PBEsol run on Li2Sn2Se3 (C2/m) finished: lattice constant a = 13.00 Å, lattice constant b = 4.267 Å, lattice constant c = 6.635 Å, density = 4.947 g/cm³, mean distance to the nearest neighbour = 2.567 Å, β of the conventional cell = 117.0 °
r2SCAN run on Zr3Co8In (No. 156), ferromagnetic configuration finished: lattice constant a = 4.889 Å, lattice constant c = 8.082 Å, density = 8.534 g/cm³, mean distance to the nearest neighbour = 2.567 Å
r2SCAN run on NbAg2 (No. 191) finished: lattice constant a = 4.690 Å, lattice constant c = 2.699 Å, density = 9.969 g/cm³, mean distance to the nearest neighbour = 2.699 Å, shortest distance from Ag to its first shell of neighbours = 2.699 Å, longest distance from Ag to its first shell of neighbours = 3.025 Å
r2SCAN+rVV10 run on FeS6F2 (No. 2), non-spin-polarized finished: lattice constant a = 3.422 Å, lattice constant b = 6.825 Å, lattice constant c = 6.819 Å, density = 3.145 g/cm³, mean distance to the nearest neighbour = 2.058 Å
r2SCAN run on In4AlN5 (Cm), -0.5% biaxial strain in the (001) plane finished: lattice constant a = 11.37 Å, lattice constant b = 3.414 Å, lattice constant c = 8.462 Å, density = 6.429 g/cm³, mean distance to the nearest neighbour = 2.050 Å, shortest distance from In to its first shell of neighbours = 2.143 Å
r2SCAN+D3(BJ) run on HfZrTiTe6 (Cm), +2% uniaxial strain along [010] finished: lattice constant a = 14.89 Å, lattice constant b = 3.985 Å, lattice constant c = 9.511 Å, density = 6.695 g/cm³, mean distance to the nearest neighbour = 2.828 Å, shortest distance from Zr to its first shell of neighbours = 2.864 Å
r2SCAN+rVV10 run on Ag2MoBr6 (No. 148) finished: lattice constant a = 6.867 Å, lattice constant c = 17.82 Å, density = 5.415 g/cm³, mean distance to the nearest neighbour = 2.623 Å, shortest distance from Ag to its first shell of neighbours = 2.811 Å, longest distance from Ag to its first shell of neighbours = 2.851 Å
HSE06 run on Na2PtC6N6 (No. 162), (0001)-plane biaxial strain: +1.5% finished: lattice constant a = 6.792 Å, lattice constant c = 6.630 Å, density = 2.490 g/cm³, mean distance to the nearest neighbour = 1.400 Å, shortest distance from C to its first shell of neighbours = 1.156 Å, longest distance from C to its first shell of neighbours = 1.156 Å